## Ge monovacancy in the vicinity of the Si0.5Ge0.5(001)/SiO2 interface with Si0.5Ge0.5 epitaxially strained to Si, 2.0 Å from interface 2 on the Si0.5Ge0.5 side, at a site with 1 Ge and 3 Si nearest neighbours
hybrid DFT (HSE06) results
remark: one site in one model; shallow levels aren't counted; the defect moves or rebonds away from this site; includes a wider rearrangement of the stack
stable charge across the gap of Si0.5Ge0.5: 0.00 e